Simulation summary

According to PBE, Mg5AgAuZn5 [Pm] (remark: doubtful) has an average DOS within approximately ±0.4 eV of the Fermi level of 0.321 states/eV per atom.
According to PBE, cubic VZr [Pm-3m, No. 221] has an average DOS within approximately ±0.4 eV of the Fermi level of 1.445 states/eV per atom, a spin polarization near EF of -14.31 %, a largest single-site spin moment (m_max) of 1.635 Bohr magnetons, a directionally averaged bare plasma frequency of 5.329 eV, an orientation-averaged ρλ product of 7.581 10⁻¹⁶ Ω m² and a mixing energy relative to V and Zr in the Im-3m structure of 136.0 meV per atom.
At the PBEsol level, a neutral vacant nitrogen site (next to 2 Ti and 4 Zr) in monoclinic ordered Zr0.4Ti0.6N [C2/m, No. 12] (30-atom cell) shows an average DOS within approximately ±0.4 eV of the Fermi level of 0.414 states/eV per atom.
According to PBE, a zirconium-for-calcium substitution in orthorhombic CaCu4Li [Cmmm, No. 65] (under +0.5% of biaxial strain in the (100) plane ({11-20} on the underlying hexagonal axes), 25% Zr) has an average DOS within approximately ±0.4 eV of the Fermi level of 0.495 states/eV per atom.
At the r2SCAN level, FeIn2S4 [Fd-3m] shows an average DOS within approximately ±0.4 eV of the Fermi level of 0.333 states/eV per atom, a spin polarization near EF of -99.97 % and a largest single-site spin moment (m_max) of 3.436 Bohr magnetons.
At the PBEsol level, a manganese-for-lithium substitution (site 1 of 2) in rhombohedral Li4Nb3Ti [R-3m, No. 166] (under -1% of biaxial strain in the (111) plane, 1 in 16) shows an average DOS within approximately ±0.4 eV of the Fermi level of 0.630 states/eV per atom.
According to PBEsol, Fe6Sn3SiGe2 [P3m1] has an average DOS within approximately ±0.4 eV of the Fermi level of 0.889 states/eV per atom, a spin polarization near EF of -48.50 %, a largest single-site spin moment (m_max) of 1.454 Bohr magnetons and an energy of mixing ΔE_mix (reference states: Fe2SnGe and Fe2SnSi, both in space group P-6m2) of -6.710 meV per atom.
According to PBEsol, the neutral carbon interstitial in monoclinic Al7Ni [C2/m, No. 12] (32-atom cell) has an average DOS within approximately ±0.4 eV of the Fermi level of 0.354 states/eV per atom.
According to PBE, Cu3Au-type Ni3Pt has an average DOS within approximately ±0.4 eV of the Fermi level of 1.533 states/eV per atom, a spin polarization near EF of -53.81 % and a largest single-site spin moment (m_max) of 0.688 Bohr magnetons.
According to LDA, rhombohedral S4SeSn4Te3 [R3m, No. 160] has an average DOS within approximately ±0.4 eV of the Fermi level of 0.282 states/eV per atom.
At the PBE level, Na2In3Pb3 [Pmmm] shows an average DOS within approximately ±0.4 eV of the Fermi level of 0.502 states/eV per atom.
At the r2SCAN+D3(BJ)-ATM level, Ga4B2P5Sb [P3m1] shows an average DOS within approximately ±0.4 eV of the Fermi level of 0.095 states/eV per atom.